optB88-vdW//rev-vdW-DF2 predicts that TaH3(cyclo[CCHCHCHCH])Cp adsorbed on N-terminated ε-TaN(10-11) (remark: the same calculation in rev-vdW-DF2 missed its lab check; an adsorbate's ring lies on the surface, and has nearly left its metal) has a formation energy with Ta(s), CH4(g) and H2(g) as reference states of 5.74 eV.
HSE06 hybrid DFT predicts that V_O near the Al2O3/InP(001) interface (In-terminated InP) (0.1 Å into the amorphous Al2O3 from interface 1, the upper cation-terminated (001) face of InP against Al2O3, at a site bonded to 1 Al + 2 In, Fermi level at the VBM of InP, against O2 molecules) (remark: one site in one model; includes a wider rearrangement of the stack; a charge may be bound only by the small cell; not checked against measurements) has a ΔEf, charge state -1 of 6.11 eV.
rev-vdW-DF2 predicts that CH3CNHCH2 on the mixed cobalt/silicon-terminated CoSi2 (110) surface (remark: this method missed its lab check) has a ΔE_form with CH4, NH3 and H2 gases as the energy reference of 2.41 eV.
optB88-vdW//rev-vdW-DF2 gives Ti(N(CH3)2)2Cp adsorbed on Si/Ti-terminated C54-TiSi2(131) (axes a < b < c) (remark: the same calculation in rev-vdW-DF2 missed its lab check) a formation energy relative to Ti(s), CH4(g), NH3(g) and H2(g) of 4.17 eV.